[DFT (r2SCAN)] monoclinic Ti8VGe2 [No. 12]: volume = 16.7 Å³/atom
[r2SCAN+rVV10] orthorhombic CsTl4Sb2 [No. 65]: electrons per atom (filled shells, Cs 5p) = 6.0, band centre from the Fermi level (filled shells, Cs 5p) = -9.26 eV, electrons per atom (filled shells, Tl 6s) = 1.7, band centre from the Fermi level (filled shells, Tl 6s) = -5.82 eV, electrons per atom (filled shells, Tl 6p) = 1.4, band centre from the Fermi level (filled shells, Tl 6p) = -3.46 eV
[DFT (r2SCAN)] monoclinic Ba3SrIr2O9 [No. 15]: net moment = 0.00 μB/atom
[DFT (r2SCAN)] orthorhombic ErPdGa [No. 62]: elastic constant (C11) = 133 GPa, elastic constant (C12) = 72.7 GPa, elastic constant (C13) = 88.6 GPa, elastic constant (C22) = 182 GPa, elastic constant (C23) = 97.3 GPa, elastic constant (C33) = 163 GPa
[r2SCAN+rVV10] OsCl2F2 [Cmmm], 189Os Mössbauer spectrum: isomer shift against a source of ¹⁸⁹Ir (Os) = 0.74 mm/s
[DFT (r2SCAN)] LaCuAu4Al2 [R-3m]: states at the Fermi level = 0.34 per eV per atom
[hybrid DFT (HSE06)] trigonal TlGe2VBr8 [No. 147]: computed least direct gap = 2.19 eV, computed band gap with spin-orbit coupling = 2.15 eV
[r2SCAN+rVV10] orthorhombic CaPd2Bi3 [No. 26]: colour CIELAB (L*) = 81, colour CIELAB (a*) = 0.00, colour CIELAB (b*) = 5, colour CIELAB (C*) = 5
[DFT (r2SCAN)] hexagonal MgCo6SbAs3 [No. 187]: mean Bader charge (Mg) = 1.66 e, mean Bader charge (Co) = 0.05 e, mean Bader charge (Sb) = -0.02 e, mean Bader charge (As) = -0.64 e
[r2SCAN+rVV10] monoclinic K3CrPu2Te6 [No. 12]: net moment = 1.08 μB/atom
[r2SCAN+rVV10] monoclinic CsInI4 [No. 14]: hole mass (along c) = 0.48 m_e, hole mass (along b) = 9.9 m_e
[DFT (r2SCAN)] tetragonal CaMg4Ge3 [No. 123]: interband ε2 (0.5 eV) = 2.4, interband ε2 (0.75 eV) = 1.9, interband ε2 (1 eV) = 2.4, interband ε2 (1.25 eV) = 4.2, interband ε2 (1.5 eV) = 7.3, interband ε2 (2 eV) = 17